DFT results

Task: estimate the r2SCAN with HSE06 band edges result for PtGe in contact with InGaAs2 (110) (remark: this method failed a lab check: a barrier's change between two contacts on one III–V crystal; this method failed a lab check: a barrier's change between two nitrides or other such compounds on Si or Ge).
Answer: n-type Schottky barrier height 0.0106 eV and p-type Schottky barrier height 0.508 eV